First-principles data

formula, space group, system, functional, remark, result
Ag2MgC2O6, R-3, -, r2SCAN meta-GGA, doubtful, hole mass (harmonic mean over directions) 4.125 m_e
C4Cl4S3, P-1, -, GLLB-SC, doubtful, hole mass (harmonic mean over directions) 5.106 m_e
Mg3Cd2ZnTe6, P3m1, -, MGGAC, -, hole mass (harmonic mean over directions) 0.499 m_e
Sr2SnO4 (strontium orthostannate), P21/c, under uniaxial strain of -0.8% in the [010] direction, GGA-PBEsol, doubtful, hole mass (harmonic mean over directions) 2.851 m_e
CuNCO, Cmcm, -, rVV10, -, hole mass (harmonic mean over directions) 1.111 m_e; shear modulus (Hill average) 11.59 GPa; Young's modulus (Hill average) 29.66 GPa; Poisson's ratio (Hill average) 0.279
Mg2PbSnS4, P2/m, -, TPSS, -, hole mass (harmonic mean over directions) 0.343 m_e
Cs2NaYbI6, Fm-3m, -, GGA-PBEsol, doubtful, hole mass (harmonic mean over directions) 0.928 m_e
GeSiO4, Fdd2, under uniaxial strain of +1.5% in the [001] direction, MS0, -, hole mass (harmonic mean over directions) 2.324 m_e